Computed values

In2GaAs2Sb (Imm2), (100) surface, 8.6 Å film by DFT (LDA) -> ionization energy 5.06 eV
Li2Mg4CoAu (R-3m), (11-20) surface, 11.3 Å film by rev-vdW-DF2 -> calculated band gap 0.00 eV
VMoH (Cm) by DFT-PBE (remark: without LO-TO splitting) -> top optical phonon 1487 cm-1
Ag2Cd (Immm), (110) surface plane, d_slab = 9.8 Å by DFT-PBE -> work function 4.38 eV
o-HfO2 (Pca21), (100) surface plane, d_slab = 7.9 Å by revPBE -> electron affinity 2.72 eV; vs lab value: HfO2 (phase not stated): electron affinity = 2.7 eV
YAl5N6 (C2/m) by MACE-MPA-0 (machine-learned potential) -> bulk modulus 221 GPa
Au3Cd2 (C2/m) by DFT-PBEsol -> density of states within about 0.2 eV of the Fermi level 0.268 states/eV per atom
ordered MoS1.5Te0.5 (P3m1), Bi(Te) defect, 1-in-4 replacement by rev-vdW-DF2 (remark: doubtful: it includes the strain energy of another functional's geometry) -> substitution energy 1.05 eV
low quartz (SiO2) by DFT-PBEsol -> energy of formation -2.77 eV/atom; vs lab value: formation enthalpy = -910.94 kJ/mol (alpha, 298 K)
RhCuAl2 (P4/mmm), Rh(Cu) (q = 0) defect, 32-atom supercell by DFT-PBE -> density of states within about 0.4 eV of the Fermi level 0.341 states/eV per atom
ordered Cs0.5Li0.5Br (P4/nmm), (100) surface plane, d_slab = 15.7 Å by DFT-PBE -> surface energy 0.14 J/m2
SnBi2SeS2 (Immm) by DFT-PBE -> volume 26.5 Å³/atom
2H-SnS2 (P-3m1), nanosheet, 3 monolayers by DFT (LDA) -> cleavage energy 0.17 J/m2
GaAlBAs3 (P3m1), Zn substituting for Ga (site 1 of 2), 1 in 6 by DFT-PBE -> lattice constant a 3.810 Å, lattice constant c 19.33 Å, mean distance from the doped site to its 4 nearest neighbours 2.403 Å, change in volume per atom -0.583 %
ordered AlP0.2As0.8 (R3m), Ge(P) defect, 1-in-4 replacement by DFT-PBE -> substitution energy 2.15 eV
NiFe (R-3m), (10-10) surface plane, d_slab = 3.6 Å by DFT-PBEsol -> net moment 1.78 μB/atom
ordered Ta0.5Nb0.5P (Imm2) by DFT-PBE -> bulk modulus 198 GPa
PbCdTe2 (R3m) by DFT (LDA) -> energy of formation -0.14 eV/atom
Nb3AsP2 (Imm2) by PET-OMat-S (machine-learned potential) (remark: without LO-TO splitting) -> top optical phonon 395 cm-1
Mg2Sc (P63/mmc), V(Mg) (q = 0) defect, in the magnesium-rich limit, using a cell of 24 atoms by LAK (remark: doubtful: it includes the strain energy of another functional's geometry) -> defect formation energy 1.38 eV
high-pressure rhombohedral KO3Cl, Sr(K) defect, 1-in-7 replacement by DFT-PBE (remark: doubtful) -> net spin moment of the cell 1 μB
TiCrN2 (P4/mmm), (110) surface plane, d_slab = 4.2 Å by DFT-PBE -> density of states within about 0.2 eV of the Fermi level 0.451 states/eV per atom, spin polarisation near the Fermi level 18.56 %, largest spin moment on one atom 2.374 μB
ZrSiO4 (I-4m2), (100) surface plane, d_slab = 5.6 Å by SevenNet-0 (machine-learned potential) -> surface energy 0.42 J/m2
HfSnPt2S8, nanosheet by DFT (r2SCAN) -> energy of mixing from HfPtS4 and SnPtS4 as such sheets 18.89 meV/atom